Task: estimate the PET-OMAD-S (machine-learned potential) result for the Cu-Cd-Pb-Bi compound Cu<sub>4</sub>Cd<sub>3</sub>PbBi<sub>4</sub> [P-43m, No. 215].
Answer: longitudinal acoustic velocity (polycrystalline average) 2.939 km/s, transverse elastic wave velocity in the polycrystal 1.279 km/s and Debye temperature Θ<sub>D</sub> from the average sound velocity 151.7 K